the reaction CH3NH2* → CH2NH2* + H* on Al-terminated NiAl(100) by rev-vdW-DF2 (remark: not checked against measurements) → energy of reaction with all species adsorbed separately -0.57 eV
hydroxylated m-HfO$_{2}$($\bar{1}$11) (2.3 terminal OH and 2.3 μ-OH per nm²), band of the Si-O stretch of O bonded to Hf and Si (one mode per cell) at the reacting site after the step O-H* + SiH3(NSi2H6) → O-SiH3* + disilazane, cell covering 1.3 square nanometres by rev-vdW-DF2 (remark: such values missed their lab check in r2SCAN+rVV10; the product may have lower forms) → harmonic frequency 840 cm⁻¹
(101)-oriented alpha-cristobalite SiO$_{2}$ with 4.9 Q3 Si-OH surface sites per nm², band of the Hf-O stretch of O bonded to Hf and Si (mixed with the symmetric Si-Cl stretch of Cl bonded to Si; skeletal bend at Si bonded to three Cl and O; one mode per cell) at the reacting site after the step Hf-O-H* + SiCl4 → Hf-O-SiCl3* + HCl (earlier: HfCl4 binds at O-H and loses Cl as HCl, then H2O replaces the grafted group's Cl with OH, releasing HCl (three times)), cell covering 1.6 square nanometres by r2SCAN+rVV10 (remark: the product may have lower forms) → bond length averaged over the stretching bonds 1.968 Å, interatomic force constant along the bond axis, from the Cartesian Hessian 16.9 eV/Å², proportion of the band due to the named motion 40 %
CH adsorbed on Si-terminated Mo3Si(110) precovered with 11.1 C per nm², 1.35 nm² cell by rev-vdW-DF2 (remark: the surface itself rearranges; the layer rearranges into a lower form than its reference; an adsorbed state may be short-lived; may include a further rebuilding of the surface) → net charge of the adsorbed species by Bader analysis -1.33 e, adsorption-induced work function change -0.08 eV, top harmonic vibrational frequency of the adsorbed species 3058 cm⁻¹
tetragonal strontium titanate, Ir$_{\mathrm{Ti}}$ center, charge +1, spin 1, about C1 symmetry, nucleus: Ir with 6 O at 1.88 to 1.98 Å, part of the defect and with the most spin by PBEsol on HSE06 geometries (remark: some of the distortion may be the host's own) → ∫(ρ↑ − ρ↓) dV over the atom's Voronoi cell 0.979 electrons
ordered In$_{0.75}$Al$_{0.25}$As (space group P$\bar{4}$3m), Cd$_{\mathrm{Al}}$ center, chemically ordered alloy by HSE06 + a hydrogenic model with r2SCAN's band mass (remark: spin-orbit coupling matters here, and is left out; not checked against measurements) → trap level E$_{t}$ − E$_{v}$ (-/0) 0.04 eV, trap depth E$_{c}$ − E$_{t}$ (-/0) 0.99 eV
Hf (hafnium) (space group P6$_{3}$/mmc), manganese interstitial migration by PBEsol on r2SCAN geometries (remark: not checked against measurements; activation energies built on it missed their lab check) → activation energy for migration in the [001] direction 0.12 eV, migration barrier in all three dimensions 0.35 eV
Nb at the Ru(0001)/β-Si$_{3}$N$_{4}$(0001) coincidence interface, Γ = 1/1.58 atoms/nm², 25:3 interface supercell, twisted by 30°, Si$_{3}$N$_{4}$ lattice strained 2.6% and 2.6% by DFT-r2SCAN (remark: not checked against measurements; an idealized interface, with no sites tried inside the Si3N4; the fracture surfaces are metastable) → E$_{seg}$,FS (solute, bulk Ru substitutional site to Ru fracture surface, negative if bound) -0.54 eV
Ni at the Rh(111)/Ti(0001) coincidence interface, Γ = 1/1.00 atoms/nm², 16:13 interface supercell, twisted by 13.9°, Ti lattice strained 1.6% and 1.6% by DFT-r2SCAN (remark: this method missed its lab check; an idealized interface, with no sites tried inside the Ti; a lower structure may exist; the conductor would break within itself first) → ΔW$_{sep}$ per solute atom (Rice-Wang), solute on the Ti fracture surface, negative for embrittlement 0.18 eV, ΔW$_{sep}$ (solute on the Ti fracture surface) 0.03 J m⁻²
wurtzite aluminum nitride (space group P6$_{3}$mc), (Si$_{\mathrm{Al}}$ + Zn$_{\mathrm{Al}}$) complex, charge +1, C1 symmetry, atom: the defect's Si, with 4 N as neighbours by DFT-r2SCAN → largest wavenumber from the one-atom partial Hessian (rest of the lattice frozen) 575 cm⁻¹, Einstein wavenumber along the intermediate principal axis (all other atoms fixed) 548 cm⁻¹, Einstein-oscillator wavenumber ν̃_E for one atom vibrating along its axis of smallest force constant in an otherwise rigid lattice 535 cm⁻¹
gas-phase conversion of GeH$_{4}$ to GeH$_{3}$SCH$_{3}$ via protonolysis by CH$_{3}$SH with release of H$_{2}$ by PW6B95-D3(BJ)//ωB97X-D3(BJ) → enthalpy change from reactants to products at 298 K -28.9 kJ/mol
amorphous Si$_{3}$N$_{4}$ surface carrying 4.3 × 10¹⁴ NH$_{2}$/cm² and 4.3 × 10¹⁴ NH/cm², band of the N-H stretch of NH bonded to Hf and Si (one mode per cell) at the reacting site after the step N-H* + HfCl4 → N-HfCl3* + HCl, cell covering 1.2 square nanometres by rev-vdW-DF2 (remark: not checked against measurements; one small patch, and a learned potential made the glass; the product may have lower forms) → out-of-plane IR intensity per cell 2.0 km/mol
a single In adatom on Cu(110) by transition-state theory on r2SCAN+rVV10 (remark: this method missed its lab check on barriers) → single-path hopping rate in the second most favorable direction at 25 °C 2.0 s⁻¹, single-path hopping rate in the second most favorable direction at 100 °C 550 s⁻¹, single-path hopping rate in the second most favorable direction at 250 °C 330000 s⁻¹, single-path hopping rate in the second most favorable direction at 400 °C 1.1e+07 s⁻¹
Al(CH$_{3}$)$_{3}$* → Al(CH$_{3}$)$_{2}$* + CH$_{3}$* on aluminum-terminated D0₂₃-phase ZrAl$_{3}$(110) by RPBE//rev-vdW-DF2 (remark: this method puts whole depositions too far uphill) → energy of reaction with all species adsorbed separately -0.11 eV
gaseous CF3CHO, name: trifluoroacetaldehyde by binary-encounter-Bethe (BEB) theory on G0W0 levels//ωB97X-D3(BJ) (remark: not checked against measurements) → total electron impact ionisation cross-section at 100 eV 8.17 Å², total electron impact ionisation cross-section at 200 eV 7.45 Å², total electron impact ionisation cross-section at 500 eV 4.89 Å², total electron impact ionisation cross-section at 1000 eV 3.11 Å²
antipolar orthorhombic (Pbca) Hf0.5Zr0.5O2 with Ba on 3.12% of the cation sites and compensating vacancies on 1.56% of the O sites, clamped to the polar phase's (111) plane at +1% biaxial strain, in its own lowest orientation, one quasi-random Zr16Hf15BaO63 cell by HSE06 on r2SCAN+rVV10 geometries (remark: not checked against measurements) → computed energy band gap (counting any defect levels) 5.47 eV
amorphous silicon nitride with excess silicon and 13 at.% incorporated H (SiN:H, simulated as Si$_{52}$N$_{56}$H$_{16}$), reaction Si-H + HCl → Si-Cl + H2 of one molecule with one Si-H bond, at one 1.5 Å bond picked for a low transition state and for a low product, with the attacked Si bonded to 1 H, 2 N and 1 Si, and the leaving H to 1 Si by transition-state theory on r2SCAN+rVV10 (remark: not checked against measurements; the glass is a bond-switching model; may be several orders of magnitude too high; no tunnelling or back reaction) → log10 of the reaction rate constant k in s⁻¹ at 25 °C, starting from the molecular precursor state beside the bond 4.2, lg r at 25 °C (reaction frequency r per bond in s⁻¹, gas uptake equilibrated at 1 bar) 3.0
Si$_{2}$CN$_{4}$ (silicon carbodiimide nitride) (space group Aea2), Zn$_{\mathrm{C}}$ center, chemical potentials referenced to the elemental phases by DFT-HSE06 (remark: not checked against measurements) → E$_{f}$(q = +2, E$_{F}$ = E$_{VBM}$) 3.14 eV, E$_{f}$(q = +1, E$_{F}$ = E$_{VBM}$) 3.59 eV, E$_{f}$(q = -1, E$_{F}$ = E$_{VBM}$) 6.96 eV, E$_{f}$(q = -2, E$_{F}$ = E$_{VBM}$) 9.93 eV
RhSi (rhodium silicide) (space group Pnma), platinum diffusing by the vacancy mechanism, Rh sublattice, paired with V_Rh, lattice parameters b < a < c by DFT-r2SCAN (remark: not checked against measurements; activation energies built on it missed their lab check) → activation energy for migration in the [010] direction 3.06 eV, upper limit of the migration energy within the (001) plane 3.09 eV, upper-bound activation energy for migration in three dimensions 3.51 eV, highest saddle-point energy for solute jumps, relative to the most stable solute–vacancy pair 3.06 eV
second transition state in the aqueous oxidation of the Si-Si bond of Si(OH)3-SiH2BH3⁻ (a cluster model of boron-doped silicon) by peracetic acid, 3 further explicit waters, etchant at 1 mol/L, multistep oxidation; at this point: H transfer by ωB97M-V/SMD//B3LYP-D4 → Wiberg bond index of the Si–Si bond to the leaving group 0.90, IAO atomic charge at the Si centre 1.46 e, IAO charge on the leaving Si 0.25 e
amorphous indium gallium zinc oxide with an atomic ratio of In:Ga:Zn = 1:1:2, O atom (bonded to 2 In, 1 Ga and 1 Zn; 2.46 Å from the defect) at an O vacancy (charge 0; the missing O was bonded to 1 In, 1 Ga and 2 Zn; nearest metals Zn at 1.8 Å, In at 1.9 Å, Zn at 1.9 Å, Ga at 2.5 Å and Zn at 3.4 Å) by LAK on r2SCAN geometries (remark: such values missed their lab check; a learned potential made the glass; the sign means little, as η is near 1) → ¹⁷O C_Q 3.08 MHz
amorphous gallium zinc oxide with an atomic Ga:Zn ratio of 5:1, O atom (bonded to 3 Ga; 2.78 Å from the defect) at an O vacancy holding one H (charge -1; as H on metal; the missing O was bonded to 3 Ga; nearest metals Ga at 1.5 Å, Ga at 1.5 Å, Ga at 1.8 Å, Ga at 3.3 Å and Ga at 3.5 Å) by DFT-r2SCAN (remark: not checked against measurements; a learned potential made the glass; metals trap two of the electrons; without the cell's charged background, about 0.2 eV higher per unit of positive charge; with the core hole its sign may differ) → initial-state contribution to the O 1s binding energy shift from the average over O atoms in the defect-free film -0.20 eV, O 1s binding energy shift in the initial-state approximation, relative to the same atom without the defect -0.18 eV
hydroxylated monoclinic ZrO$_{2}$ ($\bar{1}$11) facet with 4.5 μ-OH groups per nm², Si atom (bonded to O and 3 C) of intact adsorbed SiMe3(OEt), 0.75 nm⁻² coverage by r2SCAN+rVV10 (remark: a bond of the surface opens) → bond distance R(Si–O) 1.71 Å, minimum bond distance r$_{min}$(Si–C) 1.86 Å, largest bond length d(Si–C) 1.87 Å, height relative to the topmost heavy atom of the surface before adsorption 2.1 Å
Ta$_{2}$N (ditantalum nitride) (space group P$\bar{3}$1m), boron interstitial migration, in its stable configuration B displaces N and occupies its site, in the direction of fastest diffusion, which lies in the (001) plane by PBEsol + harmonic transition-state theory on rescaled r2SCAN geometries and vibrations (remark: not checked against measurements; the lowest interstitial has a host atom off its site, which may take a high barrier to reach; in the undisturbed crystal it would dissolve less, bind to vacancies more strongly and perhaps move faster; reaching this path from the most stable site may cost more) → common logarithm of the diffusion constant in m² s⁻¹ at 100 °C -46.5, common logarithm of the diffusion constant in m² s⁻¹ at 400 °C -28.8, common logarithm of the diffusion constant in m² s⁻¹ at 800 °C -20.6, diffusion E$_{a}$ (local Arrhenius slope, 400 °C) 2.94 eV, log10 of the diffusion pre-exponential factor D$_{0}$ (m²/s) at 400 °C -6.8
pseudomorphic Si0.5Ge0.5 on Si(001), Si atom (bonded to 4 Si at 2.34 to 2.60 Å; 2.1 Å from the defect's centre; 7.7 Å into the Si0.5Ge0.5 from the other interface) at a Ge vacancy (charge -2; 7.8 Å into the Si0.5Ge0.5 from the interface) in a stack by r2SCAN ΔSCF on HSE06 geometries (remark: atoms' shifts narrowly missed their lab check; one small model of the interface; the frozen core made Si's shifts 12% too large in test molecules) → E$_{B}$(Si 2p) − ⟨E$_{B}$⟩(Si 2p inside defect-free Si$_{0.5}$Ge$_{0.5}$) -0.77 eV
H_i defect in amorphous In-Mg oxide, cation ratio In:Mg = 5:1, E$_{F}$ at CBM, ½H$_{2}$ as reference state, 145-atom structure no. 3 by HISS (remark: a learned potential made the glass; not checked against measurements; includes a lasting rearrangement of the glass) → formation energy E$_{f}$ at the most favorable site for OH with two neighboring trapped electrons at charge -1 0.36 eV
clean (110) surface of molybdenum, band of the rock of CH3 bonded to C (mixed with the twist of CH2 bonded to C and Zn; the 5th highest in wavenumber of 5 such; one mode per cell) at the reacting site after the step ZnEt2 → ZnEt* + Et*, cell covering 1.1 square nanometres by r2SCAN+rVV10 (remark: the product may have lower forms) → proportion of the band due to the named motion 53 %
amorphous indium gallium zinc oxide with an atomic ratio of In:Ga:Zn = 2:1:3, In atom (bonded to 5 O at 2.02 to 2.20 Å), no defects, quench #5 by DFT-r2SCAN (remark: such values missed their lab check, which had only other elements; a learned potential made the glass) → quadrupole coupling constant C_Q of ¹¹⁵In -123 MHz, quadrupole asymmetry parameter η 0.09
C diffusion along the coherent interface of Ir(111) with Ru(0001), 1:1 coincidence cell, rotation angle 0°, Ru strained by 0.5% and 0.5% by DFT-r2SCAN (remark: this method missed its lab check; an idealized interface) → relative energy of substitutional C, referenced to the most stable C state there 1.91 eV, relative energy of interstitial C, referenced to the most stable C state there 0.00 eV
clean InP(111)A-2×2, reaction GaCl3(g) → GaCl2* + Cl* (dissociative adsorption; GaCl2 goes to the P atom and Cl to the In atom) at two bonded surface atoms (bare In and bare P), 1.80 nm² cell by HSE06-D3(BJ)//r2SCAN+rVV10 (remark: r2SCAN+rVV10 missed its lab check on barriers; other bonds change too) → barrier for the reverse reaction 0.92 eV
HF-mediated Ga–As bond scission in the GaAs model cluster Ga(OH)$_{2}$(H$_{2}$O)-AsH$_{2}$ in water, 4 additional explicit water molecules, 1 M etchant, direct pathway without an adduct, not the lowest path found by ωB97M-V/SMD//B3LYP-D4 (remark: this method missed its lab check; the metal has fewer neighbors than in many solids, so may react far more easily than its film; the metal may hold too few waters; ωB97M-V's barriers on metals are below measured ones) → Δ‡G at 25 °C (greatest increase from the reactants or any preceding local minimum) 86.8 kJ/mol
Re (space group P63/mmc), free-standing 2.23 nm thick (0001) film, 10 atomic layers, 300 K, current along [1-100] by RPBE on rescaled r2SCAN geometries (remark: not checked against measurements) → Sharvin conductance per width G$_{Sh}$/W at a Fermi-level offset of -0.2 eV 37.7 G₀/nm, Sharvin conductance per width G$_{Sh}$/W at a Fermi-level offset of -0.1 eV 33.4 G₀/nm, Sharvin conductance per width G$_{Sh}$/W at a Fermi-level offset of +0.1 eV 29.0 G₀/nm, Sharvin conductance per width G$_{Sh}$/W at a Fermi-level offset of +0.2 eV 27.9 G₀/nm